PBEsol at r2SCAN's lattice gives interstitial H next to interstitial H in HfSiO4 (I41/amd) (charge 0, C2 symmetry, local vibrational mode: the 2nd highest of 2, mainly a rattling of the whole H2 molecule) a harmonic vibrational frequency of 1165 cm-1.
rev-vdW-DF2 gives the band of the antisymmetric C-H stretch of CH3 bonded to Si (2 modes per cell) at the reacting site after the step SiH3CH3(g) → SiH2CH3* + H* (at neighbouring atoms of two dimers in one row (bare Ge and bare Ge)) on clean (2 × 1) Si(001) surface (2.4 nm² supercell) (remark: the product may have lower forms) a harmonic vibrational frequency (intensity-weighted average) of 3005 cm-1.
ωB97X-D3(BJ) gives gaseous AuCl(N2)⁻ (doublet, in loosely held pieces, anion of: chloro(dinitrogen)gold) a harmonic vibrational frequency of mode 1 of 6 (ascending order) of 25 cm-1, a harmonic vibrational frequency of mode 2 of 6 (ascending order) of 39 cm-1, a harmonic vibrational frequency of mode 3 of 6 (ascending order) of 55 cm-1, a harmonic vibrational frequency of mode 4 of 6 (ascending order) of 72 cm-1, a harmonic vibrational frequency of mode 5 of 6 (ascending order) of 242 cm-1 and a harmonic vibrational frequency of mode 6 of 6 (ascending order) of 2497 cm-1.
rev-vdW-DF2 gives the band of the Si-O stretch of OH bonded to Si (mixed with the bend of OH bonded to Si; motion of the slab's own bonds; 4 modes per cell) at the reacting site before the step O-H* + GaMe3 → O-GaMe2* + CH4 on α-cristobalite SiO<sub>2</sub>(101) surface with 4.9 single silanol groups per nm² (1.6 nm² supercell) (remark: such values missed their lab check in r2SCAN+rVV10) a harmonic vibrational frequency (intensity-weighted average) of 893 cm-1.
RPBE at r2SCAN's lattice gives a C-for-Si substitution paired with a P-for-Si substitution in β-Si<sub>3</sub>N<sub>4</sub> (charge -3, C1 symmetry, local vibrational mode: the 2nd highest of 5 found about its light atoms, in a phonon gap) (remark: its lab check passed, but had no case like this; the defect has a further local mode, which wasn't calculated; further local modes may be missing) a harmonic vibrational frequency of 810 cm-1.
r2SCAN+rVV10 predicts that the band of the rock of CH3 bonded to C (mixed with the twist of CH2 bonded to C and Zn; the higher in wavenumber of 2 such; one mode per cell) at the reacting site after the step O-H* + ZnEt2 → O-ZnEt* + C2H6 on hydroxylated monoclinic HfO<sub>2</sub>(-111) slab carrying 2.3 bridging and 2.3 terminal OH groups per square nanometer (1.3 nm² supercell) (remark: such values missed their lab check in r2SCAN+rVV10; the product may have lower forms) has a harmonic frequency of 1247 cm-1 and a ν̃_harm with H replaced by ²H of 968 cm-1.
r2SCAN+rVV10 gives a gain peak (mostly the antisymmetric C-H stretch of CH2 bonded to C and S) in the infrared difference spectrum (after less before, reacting groups only, field normal to the surface, 20 cm-1 line width) of the step EtSH → SEt* + H* (EtSH dissociates at a bond to H) on clean Cu(111) surface (0.9 nm² supercell) (remark: such values missed their lab check in r2SCAN+rVV10; the product may have lower forms) a harmonic frequency of 3076 cm-1.
RPBE at r2SCAN's lattice predicts that a C-for-Al substitution paired with interstitial O in alpha-Al<sub>2</sub>O<sub>3</sub> (charge +2, C1 symmetry, local vibrational mode: the highest of 5) (remark: its lab check passed, but had no case like this) has a harmonic vibrational frequency of 1133 cm-1.